{"formula": "monoclinic Fe2Co2Al7", "sg": "C2/m, No. 12", "xc": "DFT (r2SCAN)", "energy of formation [eV per atom]": -0.3}
{"formula": "rhombohedral TiNi4Ga3", "sg": "R-3m, No. 166", "xc": "DFT (r2SCAN)", "energy of formation [eV per atom]": -0.4}